Calculated properties

| Formula | System | Theory | Remark | Result |
|---|---|---|---|---|
| Ir(cod)Cp adsorbed on Ir(111) | cod: 1,5-cyclooctadiene | rev-vdW-DF2 | this method missed its lab check | formation energy (against Ir(cod)Cp(g)) -1.22 eV; formation energy relative to Ir(s), CH4(g) and H2(g) 13.12 eV |
| N_O in amorphous In-Ga-Zn-O (In:Ga:Zn = 4:2:3) | oxygen position formerly bound to zinc (2.08 Å) and indium (2.11, 2.18, 2.21 Å), electron chemical potential at the CBM, atomic references ½N2 and ½O2 | r2SCAN | a learned potential made the glass; not checked against measurements, and a related check on crystals missed; one site in one model | energy required to form the defect in charge state +1 5.69 eV; energy required to form the defect in charge state -1 4.53 eV |
| COH adsorbed on Si-terminated C49-TiSi2(021) (axes a < c < b) | - | r²SCAN+rVV10//rev-vdW-DF2 | the same calculation in rev-vdW-DF2 missed its lab check | formation energy relative to CH4(g), H2O(g) and H2(g) 2.04 eV |
| CH2CHCH2 adsorbed on Co/Si-terminated CoSi(100) precovered with 13.7 Si per nm² | 1.17 nm² cell | rev-vdW-DF2 | this method missed its lab check on clean surfaces; the surface itself rearranges; the layer rearranges into a higher form than its reference, and a lower one may exist | ΔE_form (ref. CH4(g) and H2(g)) 1.53 eV; change in adsorbate binding energy from the clean surface (positive = weakened, negative = strengthened) -0.30 eV |
| SiBr2N(CH3)2 adsorbed on Si-terminated ZrSi2(021) (axes c < a < b) | - | optB88-vdW//rev-vdW-DF2 | the same calculation in rev-vdW-DF2 missed its lab check | E_f vs. CH4(g), NH3(g), SiH4(g), HBr(g) and H2(g) -1.68 eV |
| CF3C(O)CC(CF)O* on Cu(111) | - | RPBE//rev-vdW-DF2 | the same calculation in rev-vdW-DF2 missed its lab check | formation energy with H2O(g), CH4(g), HF(g) and H2(g) as reference species 13.62 eV |
| CH3C(CH)NH adsorbed on Si-terminated CoSi2(111) | - | RPBE//rev-vdW-DF2 | the same calculation in rev-vdW-DF2 missed its lab check | formation energy relative to CH4(g), NH3(g) and H2(g) 3.30 eV |
| near-interface Ga_Al in an a-Al2O3/a-InGaZn4O7 stack | 2.0 Å into the amorphous Al2O3 from interface 1, at a site bonded to 4 O, Fermi level at the VBM of amorphous InGaZn4O7, against α-Ga and fcc Al | HSE06 | one site in one model; a hybrid's energy for a metal is a doubtful reference; not checked against measurements | formation energy of the 0 charge state 2.88 eV |
| oxygen vacancy near the a-ZrO2/a-Al2O3 interface | depth 4.2 Å in a-ZrO2 from interface 1, site with 3 Zr bonds, Fermi level at the a-ZrO2 valence-band maximum, referenced to O2 molecules | r2SCAN | one site in one model; not checked against measurements | formation energy of the +1 charge state 2.83 eV; formation energy of the 0 charge state 6.42 eV; formation energy of the -1 charge state 10.32 eV |
| one added water molecule (whole or as two hydroxyls) in amorphous In-Ga-Zn oxide (In:Ga:Zn = 1:1:2) | at a site beside a void where it rests at charge 0 as two hydroxyls, with O bonded to Ga at 1.86 Å, In at 2.21 Å, and O bonded to Zn at 1.96 Å, Zn at 2.11 Å, In at 2.22 Å, Fermi level at the conduction band minimum, against water vapour | DD-PBE0 | a learned potential made the glass; not checked against measurements, and a related check on crystals missed; without dispersion; one site in one model | energy required to form the defect in charge state 0 -0.99 eV |
| Mo(CH3C(CH2)(CH3)N) adsorbed on Si-terminated hexagonal MoSi2(10-11) | - | optB88-vdW//rev-vdW-DF2 | the same calculation in rev-vdW-DF2 missed its lab check | E_f (vs. Mo(s), CH4(g), NH3(g), H2(g)) 2.56 eV |
| adsorbed SiH3SiH2 on Mo(110) with preadsorbed Br at 5.3 atoms/nm² | lateral cell area: 1.12 nm² | rev-vdW-DF2 | this method missed its lab check on clean surfaces; the layer rearranges into a higher form than its reference, and a lower one may exist; an adsorbed state may be short-lived | ΔE_form (ref. SiH4(g) and H2(g)) -1.67 eV; change in adsorbate binding energy from the clean surface (positive = weakened, negative = strengthened) 0.58 eV |
| oxygen vacancy near the a-Al2O3/a-InGa3Zn2O8 interface | layer: amorphous InGa3Zn2O8, distance from interface 1: 4.9 Å, bonded atoms: 1 Ga + 1 In + 1 Zn, Fermi level: VBM of a-InGa3Zn2O8, reference: O2 molecules | HSE06 | one site in one model; not checked against measurements | formation energy of the +1 charge state 0.66 eV; formation energy of the 0 charge state 3.37 eV |
| OH adsorbed on the O-precovered (10.4 nm⁻²), Ni/Si-terminated NiSi(111) surface | lateral cell area: 1.16 nm² | rev-vdW-DF2 | this method missed its lab check on clean surfaces; the surface itself rearranges; the layer rearranges into a lower form than its reference; the search may have missed a lower arrangement of the layer; may include a further rebuilding of the surface | ΔE_form (ref. H2O(g) and H2(g)) -1.28 eV; change in adsorbate binding energy from the clean surface (positive = weakened, negative = strengthened) 0.10 eV |
| an interstitial O2 molecule in amorphous In-Zn oxide (In:Zn = 1:3) | at a site beside a void where it rests at charge 0 as a triplet O2 molecule, with O bonded to no metal, and O bonded to no metal, Fermi level at the conduction band minimum, against O2 gas | DD-PBE0 | a learned potential made the glass; not checked against measurements, and a related check on crystals missed; without dispersion; one site in one model | energy required to form the defect in charge state 0 1.37 eV; energy required to form the defect in charge state -1 0.76 eV; energy required to form the defect in charge state -2 0.09 eV |
| interstitial chlorine in amorphous indium gallium zinc oxide (In:Ga:Zn = 2:3:1) | site optimized at q = -1 to chloride, Cl bound to In neighbors at 2.48 Å, 2.70 Å and 2.76 Å, εF at the CBM, Cl chemical potential from ½Cl2 | HISS | a learned potential made the glass; not checked against measurements; one site in one model | energy required to form the defect in charge state -1 -1.21 eV |
| Ti(CH3CH(CH3)O)3(CH3C(CH3)O) adsorbed on N/Ti-terminated TiN(100) | - | r²SCAN+rVV10//rev-vdW-DF2 | the same calculation in rev-vdW-DF2 missed its lab check | E_f (vs. Ti(s), CH4(g), H2O(g), H2(g)) 1.56 eV |
| intact N2 molecule in the interstitial space of amorphous In–Ga–Zn oxide (In/Ga/Zn = 2/1/2) | site: beside a void, form at q = 0: N2 molecule, metal bonds: none on either N, EC − EF = 0 eV, reference: N2(g) | r2SCAN | a learned potential made the glass; not checked against measurements; without dispersion; one site in one model | energy required to form the defect in charge state 0 0.11 eV |
| hydrogen interstitial near the heterointerface of an amorphous Al2O3 film on amorphous In3GaZn2O8 | d = 0.5 Å from interface 1 into a-In3GaZn2O8, bonding: 1 O (q = +1), 1 In + 1 Zn (q = -1), EF = VBM of a-In3GaZn2O8, reference: molecular H2 | HSE06 | one site in one model; not checked against measurements | formation energy of the 0 charge state 2.39 eV; formation energy of the -1 charge state 3.83 eV |
| CHC(CH)OH* on Ni(111) | - | RPBE//rev-vdW-DF2 | the same calculation in rev-vdW-DF2 missed its lab check | formation energy relative to CH4(g), H2O(g) and H2(g) 4.85 eV |
| RuO(PhEt) adsorbed on Ru(10-11) | PhEt: ethylbenzene | RPBE//rev-vdW-DF2 | the same calculation in rev-vdW-DF2 missed its lab check | E_f (vs. Ru(s), CH4(g), H2O(g), H2(g)) 8.92 eV |
| intact N2 molecule in the interstitial space of amorphous In–Ga–Zn oxide (In/Ga/Zn = 1/3/2) | site: beside a void, form at q = 0: N2 molecule, metal bonds: none on either N, EC − EF = 0 eV, reference: N2(g) | HISS | a learned potential made the glass; not checked against measurements; without dispersion; one site in one model | energy required to form the defect in charge state 0 0.93 eV |
| interstitial oxygen in amorphous indium gallium zinc oxide (In:Ga:Zn = 3:2:1) | at a site where it rests at charge 0 as a peroxide ion, with O bonded to Zn at 2.10 Å, In at 2.13 Å, In at 2.37 Å, and O bonded to Ga at 2.08 Å, In at 2.27 Å, In at 2.58 Å, Fermi level at the conduction band minimum, against ½O2 | r2SCAN | a learned potential made the glass; not checked against measurements, and a related check on crystals missed; a single hole may be bound too weakly; one site in one model | energy required to form the defect in charge state -1 0.54 eV |
| chlorine interstitial (Cl_i) in low-density amorphous InGaZnO4, density 5.53 g/cc | where at charge -1 it settles as chloride, Cl forming 2.24 Å and 2.36 Å bonds to Zn, Fermi level at the bottom of the conduction band, ½Cl2 as the reference state | HISS | a learned potential made the glass; not checked against measurements; one site in one model | energy required to form the defect in charge state -1 -1.80 eV |